Computed values

At the rev-vdW-DF2 level, Ru(CO)5(ads) → Ru(CO)4(ads) + CO(ads) on O-covered Ru(0001), initial O coverage 10.1 atoms nm⁻² (periodic surface cell of 1.59 square nanometres) shows a Ru–C distance in the transition state, breaking bond of 2.85 Å, a modulus of the imaginary harmonic frequency of the transition structure on a rigid slab of 53 1/cm, a q_Bader(ads) at the TS of -0.05 e and a ZPE difference between transition state and initial state of -0.02 eV.
At the HISS + one-dimensional multiphonon theory with HSE06 coupling level, the Si(C)–F(i) pair in 4H-carborundum (space group No. 186) (h configuration on the C sublattice, M(q = +1) = 0 μ_B, M(q = 0) = 1 μ_B, with the q = +1 state metastable) (remark: one charge is never the lowest (negative U); one vibration describes it poorly; from an extrapolated curve; other routes probably dominate; near or past the s-wave limit, so it only shows fast capture; such values missed their lab check badly, and real capture can be far faster) shows a σn(T = 300 K) for direct multiphonon capture of an electron at a defect of charge +1 of 9e-13 cm².
According to B3LYP-D4/C-PCM, the aqueous cleavage of the Si-C bond of Si(OH)F2-CH2SiH3 (a cluster model of SiC or SiCO) by water (helped by ethylenediamine) (3 further explicit waters, etchant at 1 mol/L, associative path) (remark: this method missed its lab check) has a Gibbs free energy increase at 25 °C between the two points that define the ωB97M-V barrier of 134.2 kJ mol⁻¹.
According to r²SCAN, a Ga atom (bonded to 4 O; 2.90 Å from the defect) at interstitial H (charge -1; as a hydroxyl; nearest metals Ga at 2.5 Å, Zn at 2.6 Å, Zn at 2.6 Å, Zn at 2.9 Å and Ga at 2.9 Å) in amorphous indium gallium zinc oxide with an atomic ratio of In:Ga:Zn = 1:1:4 (remark: such values missed their lab check; a learned potential made the glass; it may ionize in a larger cell; metals trap two of the electrons, and in HSE06 such forms are almost never as stable as charge +1) has a ⁷¹Ga quadrupole coupling constant (C_Q) of 8.5 MHz and a quadrupolar asymmetry of 0.07.
According to r²SCAN, a free-standing 0.86 nm diameter [110] nanowire of Nb3Al (space group Pm-3n) (24 atoms per repeat, as Al6Nb18, 300 K, current along the wire) (remark: not checked against measurements; magnetic here, unlike the bulk, perhaps spuriously; functionals differ widely on its moments) has a G_ball of 0.972 G₀, an area-specific ballistic conductance G_bal/A of 0.131 ×10¹⁵ S/m², a ballistic conductance per unit area relative to bulk of 0.131, a conductivity relative to bulk at the same constant relaxation time of 0.0532 and a ratio of majority-spin to total ballistic conductance of 49 %.
According to CCSD(T)//ωB97X-D3(BJ), the gas-phase ligand-exchange reaction SiHF3 + AlH3 → SiH2F2 + AlH2F (remark: not checked against measurements) has a ΔH_rxn at 298 K of -29.0 kJ mol⁻¹.
At the PBE0-D3(BJ)/SMD//B3LYP-D4 level, HF-mediated Ge–Si bond scission in the SiGe model cluster Ge(SiH3)(OH)2-SiH3 in water (4 additional explicit water molecules, 1 M etchant, associative pathway, not the lowest path found) (remark: this method missed its lab check; ωB97M-V's barriers for Ge and SiGe are far above those from measured etch rates) shows an overall free-energy barrier ΔG‡ (25 °C, largest climb from the reactants or any earlier minimum) of 146.0 kJ mol⁻¹.
According to HSE, the Zr(Si)–Cu(i) pair in α-quartz silicon(IV) oxide (space group No. 154) (charge 0, spin 1/2, about C1 symmetry, nucleus: O with 1 Si at 1.59 Å and 1 Zr at 2.00 Å, 2.44 Å from the atom with the most spin) (remark: this charge is never the stable one) has a PAW-sphere p spin population of the atom of 0.069 electrons.